a CuInP2S6-type monolayer of CuGaP2Se6, relaxed from a polar start, dipole pointing up / r²SCAN+rVV10 (remark: this method missed its lab check; another form is lower than the polar one) / height of the mobile cation above the layer's middle: 1.250 Å
CuInP₂S₆-type monolayer of CuAlP₂Se₆, relaxed from a polar starting point, upward polarization / r2SCAN (remark: the same calculation in r2SCAN+rVV10 missed its lab check; another form is lower than the polar one) / height of the mobile cation above the layer's middle: 1.237 Å